Simulation summary

compound; symmetry; system; functional; remark; CBM depth below vacuum [eV]
CaPb2Br6; -; neutral Pb(Br) defect (next to 3 Pb) in a sheet, simulation box of 27 atoms; WC; doubtful; 4.6
orthorhombic Y2Te3 (diyttrium tritelluride); Fddd; (010) surface plane, 12.1 Å thin film; GGA-PBEsol; -; 4.4
orthorhombic SnGe3(001) slab; Cmcm; H-terminated 8.3 Å slab; vdW-DF3-opt1; -; 3.9
tetragonal CaSn2S3(110) slab; I4/mmm; 5.7 Å thin film; optPBE-vdW; -; 2.7
tetragonal ZrMoO4(110) slab; I4_1/amd; 5.3 Å thin film; GGA-PBEsol; -; 3.3
B2CS; I-42d; (110) surface, 10.2 Å film; HSE06 hybrid DFT; -; 4.2
InGaNAs; Cm; (010) surface, 5.5 Å film; GGA-PBEsol; -; 4.4
orthorhombic MoO2Cl2 (dichlorodioxomolybdenum(VI)); Pmc2_1; 2D sheet, 1 layer thick; DFT-LDA; -; 6.1
Mg2MnCl6; -; 2D sheet; HISS; -; 2.5
orthorhombic GaAlAsSb(100) slab; Pmm2; 14.6 Å thin film; HISS; -; 4.0
cubic RuSeTe(001) slab; P2_13; 9.2 Å thin film; HSE06 hybrid DFT; -; 4.0
rhombohedral CaTlSCl; R3m; 2D sheet, 2-layer; DFT-LDA; doubtful; 6.2
monoclinic KICl2 (potassium iododichloride); C2/c; (001) surface plane, 13.0 Å thin film; sX-LDA; -; 3.9
SrSnS2; P21/m; (010) surface, 4.1 Å film; PBEsol+D3(BJ); -; 2.4
SiTe; Cmc21; sheet, 3 layers; r2SCAN+D3(BJ); -; 3.9
RbHgSbSe3; P21/c; (001) surface, 12.6 Å film; HSE06 hybrid DFT; -; 2.7